DFT results

α-cristobalite SiO2(101) slab terminated by 4.9 single Si–OH groups per nm² of surface, etch step (*O)SiF3 + HF(g) → *OH + SiF4(g) (HF breaking the last Si-O back bond), periodic slab with a lateral area of 1.63 nm² by transition-state theory on HSE06-D3(BJ)//r2SCAN+rVV10 (remark: r2SCAN+rVV10 missed its lab check on barriers) → log₁₀[r(1 Torr, 25 °C)/s⁻¹] for reaction from the gas phase (r per free site) -9.2, log₁₀[r(1 Torr, 250 °C)/s⁻¹] for reaction from the gas phase (r per free site) -4.3, log₁₀[r(1 Torr, 600 °C)/s⁻¹] for reaction from the gas phase (r per free site) -1.7, log10 k (k in s⁻¹, reaction from the adsorbed state, 25 °C) -7.6, log10 k (k in s⁻¹, reaction from the adsorbed state, 250 °C) 0.9, log10 k (k in s⁻¹, reaction from the adsorbed state, 600 °C) 5.4
H-passivated Si(100)-2×1 with each dimer atom bonded to one H, reaction Si-H* + B2H6 → Si-B2H5* + H2, lateral cell area: 1.18 nm² by ωB97M-V//r2SCAN+rVV10 (remark: not checked against measurements; other bonds change too; the gaseous product is hardly bound there) → reaction energy to the adsorbed products, relative to the separated reactants 1.19 eV
monolayer GeS (SnS type), ε_biaxial = +2%, nonpolar geometry using the polar state's lattice vectors by r2SCAN (remark: not checked against measurements) → total energy with respect to the polar structure 1089.89 meV per 4-atom cell
reduced-density amorphous InGaZnO4 (ρ = 4.75 g cm⁻³), O atom (bonded to 1 Ga and 2 Zn at 1.83 to 1.97 Å), defect-free quenched configuration #3 by HSE06 on r2SCAN geometries (remark: such values missed their lab check; a learned potential made the glass) → ¹⁷O quadrupolar coupling constant C_Q 5.44 MHz
interstitial N in a stack of monoclinic HfO2(010) between TiN(001) electrodes, 2.1 Å from the electrode's outer plane at interface 1, 9.4×10¹³ per cm² by r2SCAN (remark: one site in one model; the defect moves or rebonds away from this site) → defect-induced gain in Bader electrons of the electrode -1.39, shortest interatomic distance from the N atom to a bonded neighbor, Ti 2.09 Å, Bader charge of the N atom -1.81 e
a 5-atom Ir cluster on bare TiC(100), lowest heaped or upright form by r2SCAN+rVV10 → minimum Ir–Ir distance within the cluster 2.54 Å, shortest distance to a surface C atom 1.92 Å, Σq_Bader over the cluster atoms -1.03 e, Σm_Hirshfeld over the cluster atoms (spin only) 2.6 μB, adhesion energy relative to the free cluster frozen in its supported geometry (positive = bound) 13.38 eV
4H-CSi, gold interstitial (Au_i), total magnetic moment 0 μB for q = +1 and 1 μB for q = 0, metastable configuration at q = +1 by HSE06 (remark: one charge is never the lowest (negative U); such values missed their lab check) → reorganisation energy λ for q = +1, starting at the q = 0 equilibrium geometry 0.68 eV, Huang–Rhys factor in charge state +1, starting from the geometry of charge state 0 28, accepting-mode phonon energy ħΩ for charge state +1, along the +1/0 configuration coordinate 22 meV, reorganisation energy λ for q = 0, starting at the q = +1 equilibrium geometry 0.71 eV, Huang–Rhys factor in charge state 0, starting from the geometry of charge state +1 27, accepting-mode phonon energy ħΩ for charge state 0, along the +1/0 configuration coordinate 23 meV
vanadium on Hf's site in free-standing monolayer 1T-HfSe2 by r2SCAN+rVV10 (remark: depends on the cell's size; a lower bound, as the guest's own compounds aren't counted; not checked against measurements) → formation energy of the neutral defect, Hf-rich, relative to body-centred cubic V 2.59 eV, formation energy of the neutral defect, Se-rich, relative to body-centred cubic V -1.82 eV
reaction Rh(cod)(Cp)* → Rh(cod)* + (Cp)* on Rh(111) precovered with 5.1 H per nm², 1.57 nm² cell, cod: 1,5-cyclooctadiene by optB88-vdW//rev-vdW-DF2 (remark: the same calculation in rev-vdW-DF2 missed its lab check on clean surfaces' barriers; the path may rise further; only an estimate, as no saddle converged) → activation energy from the adsorbed reactant 0.47 eV
pristine Mo(110), reaction MoO2(acac)2 → C10H13MoO6* + H* (by C-H scission; MoO2(acac)2 = bis(acetylacetonato)dioxomolybdenum) at a full inhibitor layer of acetylacetone (enol) (bound by Hacac → C5H7O2* + ½ H2; 3.3 per nm²), less one molecule per cell,, cell footprint 1.54 nm², gas pressure set to 10 Pa by transition-state theory on optB88-vdW//r2SCAN+rVV10 (remark: not checked against measurements; the inhibitors move aside, over an unknown barrier; with estimated vibrations) → Arrhenius parameter E_a for the rate constant from the adsorbed state at 250 °C 0.71 eV, common logarithm of the forward reaction rate coefficient (per second, from the adsorbed state) at 250 °C 6.2, decadic logarithm of the reverse reaction rate constant, k in s⁻¹, at 250 °C 6.4, log10 of the reactive uptake coefficient at 250 °C 0.0
monoclinic ZrO2 (P21/c), Cu on Zr's site, charge +2, spin 3/2, about C1 symmetry, nucleus: Zr with 7 O at 2.04 to 2.36 Å, 2.36 Å from the atom with the most spin by r2SCAN on HSE06 geometries (remark: hardly checked against measurements for such a metal; a lower, rearranged state exists; the ground state is unsure; the isotropic part lacks core polarization; in a test radical the isotropic part was over 25% off the all-electron value) → b(⁹¹Zr) (axial hf coupling, A∥ = a + 2b) -0.19 MHz
amorphous 2:1:2 indium-gallium-zinc oxide, 28 In atoms, defect-free quenched configuration #1 by r2SCAN (remark: not checked against measurements; a learned potential made the glass) → site-averaged In 1s binding energy shift ΔE_B neglecting final-state effects for the 16 atoms with a first coordination shell of 5 O, relative to the overall In average 0.01 eV, site-averaged In 1s binding energy shift ΔE_B neglecting final-state effects for the 9 atoms with a first coordination shell of 6 O, relative to the overall In average -0.02 eV
AlY (Pm-3m, No. 221), relaxed using the r2SCAN functional by r2SCAN with spin–orbit coupling + Boltzmann transport with a constant relaxation time (remark: the same calculation in r2SCAN missed its lab check on Hall coefficients for a constant mean free path) → ordinary Hall effect (OHE) coefficient at 295 K (weak field, negative for electrons) -7.17 ×10⁻¹⁰ m³/C
surface reaction Al(CH3CH(CH2)CH3)_ads → Al_ads + CH3CH(CH2)CH3_ads on Al/Rh-terminated RhAl(110) by RPBE//rev-vdW-DF2 → activation energy from the adsorbed reactant 1.87 eV
wurtzite AlN (P63mc), Al on N's site, charge +1, spin 3/2, about C3v symmetry, nucleus: N with 4 Al at 1.88 to 1.89 Å, 2.95 Å from the atom with the most spin, mean of 3 alike by HSE06 → principal component of A(¹⁴N) with the smallest absolute value 7.34 MHz, principal component of A(¹⁴N) with the second-largest magnitude 7.36 MHz, A(¹⁴N) principal value (largest in magnitude) 11.7 MHz, core-polarization contribution to the ¹⁴N isotropic hyperfine coupling constant -1.29 MHz
amorphous In-Zn oxide (In:Zn = 1:1), Zn atom (bonded to 4 O; 2.55 Å from the defect) at interstitial H (charge -1; as H on metal; nearest metals Zn at 1.7 Å, In at 1.9 Å, Zn at 2.5 Å, Zn at 3.2 Å and In at 3.3 Å) by r2SCAN (remark: such values missed their lab check; a learned potential made the glass; usually not the lowest form at this charge) → zinc-67 quadrupolar coupling C_Q -17.1 MHz, quadrupole asymmetry parameter η 0.62
pair of neutral Li and As atoms in vacuum, lowest state found, referenced to the free atoms by scalar-relativistic LDA (remark: not checked against measurements) → interaction energy at a separation of 1.4 Å 4.098 eV, interaction energy at a separation of 1.5 Å 2.604 eV, interaction energy at a separation of 1.6 Å 1.188 eV, interaction energy at a separation of 1.8 Å -0.482 eV, interaction energy at a separation of 2 Å -1.535 eV
amorphous 2:3:1 indium-gallium-zinc oxide, Ga atom (neighbours O at 1.81, 1.86 and 1.88 Å; H at 1.60 Å; nearest metal Zn at 3.06 Å; 1.6 Å from the defect) at an O vacancy holding one H (charge +1; as H on metal; the missing O was bonded to 2 In, 1 Ga and 1 Zn; nearest metals Ga at 1.8 Å, In at 2.1 Å, Zn at 2.5 Å, In at 2.5 Å and In at 3.6 Å) by r2SCAN ΔSCF (remark: not checked against measurements; a learned potential made the glass; without the cell's charged background, about 0.2 eV higher per unit of positive charge) → E_B(Ga 2p) − ⟨E_B(Ga 2p, defect-free film)⟩ 0.08 eV
pair of neutral P and Ta atoms in vacuum, most stable electronic state found within the spin-unrestricted approach by scalar-relativistic LDA (remark: unlike r2SCAN's) → number of spin-up minus spin-down electrons with the atoms 1.4 Å apart 2
monoclinic HfO2 (P21/c, No. 14), titanium-hydrogen pair (Ti_Hf–H_i), charge +1, C1 symmetry, local vibrational mode: the highest of 2, mainly a stretch of O-H by r2SCAN → v = 0 → 1 transition wavenumber in this mode's one-dimensional anharmonic potential 3405 1/cm, anharmonic first-overtone frequency 6628 1/cm, anharmonic fundamental ν_01 after H → D isotopic substitution 2510 1/cm, frequency ratio r = ω_H/ω_D including anharmonicity 1.356, (ν_anh − ν_harm)/ν_harm -4.9 %
gas-phase reaction Ir(C2H4)2Cp → Ir(C2H4)Cp + C2H4 by a collision-limit estimate on r2SCAN-D4//PBE0-D3(BJ) with Lindemann falloff (remark: not checked against measurements) → log10 of an upper bound on the rate constant in s⁻¹ at 300 °C, in 100 Pa of N2 -0.4
the gas-phase reaction ScCl2(OEt) → ScCl2 + OEt by a collision-limit estimate on ωB97M(2)//PBE0-D3(BJ) (remark: not checked against measurements) → log10 of an upper bound on the high-pressure rate constant in s⁻¹ at 200 °C -35.8, log10 of an upper bound on the high-pressure rate constant in s⁻¹ at 300 °C -26.2, log10 of an upper bound on the high-pressure rate constant in s⁻¹ at 400 °C -19.5
Si-N bond breaking by acid hydrolysis (H3O⁺ in water, Si3N4 cluster model Si(NHSiH3)(NH2)2-NHSiH3), 3 additional explicit water molecules, 1 M etchant, associative mechanism by r2SCAN-D4/SMD//B3LYP-D4 (remark: this method missed its lab check; probably overstates the barrier, as another protonated group would leave first; ωB97M-V's Si-N barriers are far below those from measured etch rates) → Gibbs free energy barrier at 25 °C (largest rise from the reactants or any preceding minimum) 56.7 kJ/mol, log10 k (Eyring, per bond, k in s⁻¹, 25 °C, 1 M etchant) 2.9
interstitial H in amorphous In-Zn-O with an In/Zn atomic ratio of 5/1, mean across sites by DD-PBE0 + transition-state theory with r2SCAN prefactors (remark: a learned potential made the glass; not checked against measurements; in r2SCAN it would probably ionise first at most sites; a larger cell would probably lower r2SCAN's barrier at some sites) → log₁₀ Γ (Γ in s⁻¹), minimum-barrier H hop between metal sites, charge -1, T = 100 °C 1.8, log₁₀ Γ (Γ in s⁻¹), minimum-barrier H hop between metal sites, charge -1, T = 250 °C 5.0, log₁₀ Γ (Γ in s⁻¹), minimum-barrier H hop between metal sites, charge -1, T = 400 °C 6.8
reaction Ti(CH3)Cl3(g) + [AlCl3]2(g) + 7/2 H2(g) → TiAl(s) + Al(CH3)Cl2(g) + 7 HCl(g) by RPBE//rev-vdW-DF2 (remark: this method missed its lab check, putting depositions too far uphill) → reaction energy from total electronic energies 7.29 eV, ΔG at 200 °C with each gas at 1 bar 5.48 eV, ΔG at 300 °C with each gas at 1 bar 5.11 eV, ΔG at 400 °C with each gas at 1 bar 4.74 eV
OH adsorbed on GaN(0001), with OH on three in four of the top Ga atoms and H2O on the rest, coverage 0.95 per nm², intact by RPBE-D3//r2SCAN+rVV10 (remark: not checked against measurements; a self-trapped state could be lower; the gap nearly closes, so it's sensitive to the cell and method; the slab has an unscreened polarization field; the surface is metastable, as it has a lower form; at best metastable, as a reacted form is lower in r2SCAN+rVV10; a bond of the surface opens) → adsorption energy (negative if bound) -0.51 eV
the gas-phase dissociative ionization e⁻ + Ru(CO)2(PF3) → Ru(CO)2 + PF3⁺ + 2 e⁻ by PBE0-D3(BJ)//ωB97X-D3(BJ) (remark: not checked against measurements) → 0 K thermochemical limit for the reaction 12.82 eV
tetragonal (P42/nmc) ZrO2 with Ba on 3.12% of the cation sites and compensating vacancies on 1.56% of the O sites, clamped to the polar phase's (111) plane at +3% biaxial strain, in its own lowest orientation, one quasi-random Zr31BaO63 cell by LDA (remark: the same calculation in r2SCAN+rVV10 missed its lab check; the tetragonal cell is distorted, and is tetragonal only on average) → energy difference from the polar Pca2_1 film, E − E_film(Pca2_1) -7.4 meV per formula unit
W (Im-3m, No. 229), [1-10]-oriented step edge on the (110) face, one atomic layer in height, derived from (5 5 -2) without reconstruction, steps separated by terraces of width 7.9 Å by LDA on rescaled PBEsol geometries (remark: the same calculation in r2SCAN+rVV10 missed its lab check) → energy to form one repeat length of step edge 1039 meV, step line energy 233.8 meV/Å
unpassivated MnO(100) surface, reaction Mn(acac)* + Hacac(g) → Mn(acac)2* + H* (on O) at a top Mn atom (originally bonded to 5 O), lateral cell area of 1.35 nm² by r2SCAN+rVV10 (remark: not checked against measurements; a state may be metastable; a structure isn't fully relaxed) → energy of reaction for ligand uptake -1.57 eV
gaseous YBr2(NH2), name: amidodibromoyttrium by binary-encounter-Bethe (BEB) theory on Hartree-Fock orbitals with an ωB97M-V threshold (remark: not checked against measurements; Hartree-Fock's electronic state may differ from DFT's) → k_iz (Maxwellian, T_e = 2 eV) 4.8e-16 m³/s, k_iz (Maxwellian, T_e = 3 eV) 4e-15 m³/s, k_iz (Maxwellian, T_e = 5 eV) 2.5e-14 m³/s, k_iz (Maxwellian, T_e = 10 eV) 1.2e-13 m³/s
the reaction CH3CH* → CH3C* + H* on Si-terminated tetragonal WSi2(112) by optB88-vdW//rev-vdW-DF2 (remark: the same calculation in rev-vdW-DF2 missed its lab check; the surface itself rearranges) → activation energy from the adsorbed reactant 0.78 eV